Calculated properties

* amorphous Ga2O3, O atom (neighbours Ga at 1.84 Å (which has 4 O), Ga at 1.94 Å (6 O), Ga at 2.02 Å (6 O), Ga at 2.22 Å (5 O)), melt-quench model no. 8, without defects: r²SCAN (remark: not checked against measurements; a learned potential made the glass) initial-state O 1s binding-energy shift (relative to its element's mean in the defect-free film) -0.12 eV